Simulation summary

NiPt$_3$Cu$_{12}$ [No. 123]
functional: DFT (r2SCAN)
electronic DOS at the Fermi energy: 0.44 per eV per atom